Q: What does PBEsol ΔSCF on r²SCAN+rVV10 geometries give for a surface Cu atom (bonded to 9 Cu, and to Si of the adsorbate; 0.1 Å above the adsorbate-free surface's top heavy atom) beside the adsorbed product of the step SiH2* → SiH* + H* (earlier: SiH4 dissociates at its bond to H, then the fragment gives H to the face) on bare Cu(111) slab (at a coverage of 1.14/nm²) (remark: its lab check passed, but had no case like this; the product may have lower forms)?
A: The Cu 2p3/2 core-level binding energy relative to E_F (calibrated against one experimental peak) is 932.71 eV and the copper 2p3/2 core-electron binding energy shift (ΔCEBE) from the same level in the substrate is -0.10 eV.